DFT results

r2SCAN+rVV10 with HSE06 band edges gives silver(III) oxide (010) on silicon(100) a valence offset (film less substrate) of -0.954 eV and a conduction offset (film less substrate) of -0.369 eV.
r2SCAN+rVV10 with HSE06 band edges predicts that cubic gallium nitride (110) on rubidium chloride (100) has a valence offset (film less substrate) of 2.27 eV and a conduction offset (film less substrate) of -1.02 eV.
r2SCAN+rVV10 with HSE06 band edges predicts that hexagonal cadmium selenide (10-10) on barium orthostannate (001) has a valence offset (film less substrate) of 1.24 eV and a conduction offset (film less substrate) of -1.73 eV.
r2SCAN+rVV10 with HSE06 band edges predicts that lithium chloride (100) on silicon(100) has a valence offset (film less substrate) of -3.64 eV and a conduction offset (film less substrate) of 3.14 eV.
r2SCAN+rVV10 with HSE06 band edges predicts that P42/mmc PtS(101) on Pm-3m CsPbF3(110), fit 3 has a valence offset (film less substrate) of -0.138 eV and a conduction offset (film less substrate) of -1.33 eV.
r2SCAN+rVV10 with HSE06 band edges predicts that SiGe(110) on aluminum arsenide (110) has a valence offset (film less substrate) of 0.952 eV and a conduction offset (film less substrate) of -0.0200 eV.
r2SCAN+rVV10 with HSE06 band edges gives potassium iodide (110) on indium oxide (110) a valence offset (film less substrate) of 0.567 eV and a conduction offset (film less substrate) of 2.68 eV.
r2SCAN+rVV10 with HSE06 band edges gives c-BN(111)A on Ca3VN3(010), coincidence cell 4 a valence offset (film less substrate) of -2.61 eV and a conduction offset (film less substrate) of 1.28 eV.
r2SCAN+rVV10 with HSE06 band edges predicts that silver gallium selenide (101) on Ba2PdF6(100) has a valence offset (film less substrate) of 2.91 eV and a conduction offset (film less substrate) of 0.272 eV.
r2SCAN+rVV10 with HSE06 band edges gives indium niobate (11-1) on barium metaniobate (001) a valence offset (film less substrate) of -0.104 eV and a conduction offset (film less substrate) of 0.423 eV.
r2SCAN+rVV10 with HSE06 band edges gives calcium molybdate (001) on praseodymium nitride (100) (remark: 4f levels left out) a valence offset (film less substrate) of -4.40 eV and a conduction offset (film less substrate) of -0.00279 eV.
r2SCAN+rVV10 with HSE06 band edges gives antimony trisulfide (100) on Sr2ZnN2(001) a valence offset (film less substrate) of -1.27 eV and a conduction offset (film less substrate) of -1.10 eV.
r2SCAN+rVV10 with HSE06 band edges gives I-42m Cu2HgSiTe4(110) on P63/mmc WSe2(0001) a valence offset (film less substrate) of 0.492 eV and a conduction offset (film less substrate) of -0.230 eV.
r2SCAN+rVV10 with HSE06 band edges gives barium ditelluride (112) on hafnium diselenide (0001) a valence offset (film less substrate) of 0.894 eV and a conduction offset (film less substrate) of 0.975 eV.
r2SCAN+rVV10 with HSE06 band edges gives MgO2H2(0001) on molybdenum trioxide (100) a valence offset (film less substrate) of 1.93 eV and a conduction offset (film less substrate) of 5.27 eV.
r2SCAN+rVV10 with HSE06 band edges predicts that I41/amd CaCrO4(100) on P42/mnm SnO2(100) has a valence offset (film less substrate) of -0.286 eV and a conduction offset (film less substrate) of 0.420 eV.
r2SCAN+rVV10 with HSE06 band edges predicts that barium germanate (001) on indium nitride (10-10) has a valence offset (film less substrate) of -2.45 eV and a conduction offset (film less substrate) of 2.37 eV.
r2SCAN+rVV10 with HSE06 band edges predicts that NaTmS2(10-14) on calcium fluoride (110), coincidence cell 2 (remark: 4f levels left out) has a valence offset (film less substrate) of 4.72 eV and a conduction offset (film less substrate) of -1.61 eV.
r2SCAN+rVV10 with HSE06 band edges predicts that rubidium auride (110) on magnesium fluoride (100) has a valence offset (film less substrate) of 7.79 eV and a conduction offset (film less substrate) of -1.66 eV.
r2SCAN+rVV10 with HSE06 band edges gives lead iodide (0001) [4H polytype] on RbPrSe2(0001) (remark: 4f levels left out) a valence offset (film less substrate) of -2.97 eV and a conduction offset (film less substrate) of -3.29 eV.
r2SCAN+rVV10 with HSE06 band edges gives aluminum niobate (001) on lead sulfide (111) a valence offset (film less substrate) of -4.58 eV and a conduction offset (film less substrate) of 0.0967 eV.
r2SCAN+rVV10 with HSE06 band edges predicts that titanium dioxide (110) [P42/mnm] on tetragonal germanium dioxide (100), coincidence cell 3 has a valence offset (film less substrate) of 0.654 eV and a conduction offset (film less substrate) of 0.279 eV.
r2SCAN+rVV10 with HSE06 band edges predicts that lithium hydride (100) on calcium telluride (100) has a valence offset (film less substrate) of -1.04 eV and a conduction offset (film less substrate) of 0.900 eV.
r2SCAN+rVV10 with HSE06 band edges predicts that perovskite calcium stannate (010) on zinc selenide (100), coincidence cell 2 has a valence offset (film less substrate) of -1.90 eV and a conduction offset (film less substrate) of -0.0371 eV.
r2SCAN+rVV10 with HSE06 band edges gives monoclinic hafnium oxide (11-1) on tin dioxide (110) a valence offset (film less substrate) of 0.406 eV and a conduction offset (film less substrate) of 3.22 eV.
r2SCAN+rVV10 with HSE06 band edges gives cubic zinc sulfide (110) on tantalum oxynitride (100) a valence offset (film less substrate) of 1.44 eV and a conduction offset (film less substrate) of 1.76 eV.
r2SCAN+rVV10 with HSE06 band edges gives P41212 SiO2(101) on Fm-3m CaF2(111) a valence offset (film less substrate) of 0.561 eV and a conduction offset (film less substrate) of -1.38 eV.
r2SCAN+rVV10 with HSE06 band edges predicts that Ca3SnO(110) on strontium fluoride (110) has a valence offset (film less substrate) of 7.87 eV and a conduction offset (film less substrate) of -0.960 eV.
r2SCAN+rVV10 with HSE06 band edges gives dicopper tin trisulfide (010) on rhombohedral lanthanum aluminate (10-14) a valence offset (film less substrate) of 2.96 eV and a conduction offset (film less substrate) of -1.68 eV.
r2SCAN+rVV10 with HSE06 band edges gives sodium yttrium sulfide (0001) on Zn3Mo2O9(001) a valence offset (film less substrate) of 1.54 eV and a conduction offset (film less substrate) of 0.320 eV.
r2SCAN+rVV10 with HSE06 band edges gives praseodymium niobate (110) on zinc silicon nitride (100) (remark: 4f levels left out) a valence offset (film less substrate) of -0.338 eV and a conduction offset (film less substrate) of 0.0213 eV.
r2SCAN+rVV10 with HSE06 band edges predicts that Cu2ZnSiTe4(001) on aluminum tetraoxycarbide (010) has a valence offset (film less substrate) of 4.22 eV and a conduction offset (film less substrate) of -0.112 eV.